cubic TaKO3 in Pm-3m by HSE06@PBE → computed band-gap energy 3.95 eV [experiment: band gap 3.5 eV (n-type)]
rhombohedral SnTiBiLiO6 in R3 by HSEsol → computed band-gap energy 3.41 eV